{"formula": "ordered Mg0.2Zn0.8Se0.2Te0.8", "sg": "Imm2", "case": "+1.2% uniaxial strain along [001]", "xc": "r2SCAN", "longest Zn bond length in the first coordination shell [Å]": 2.648, "strain averaged over the two transverse directions [%]": -0.432}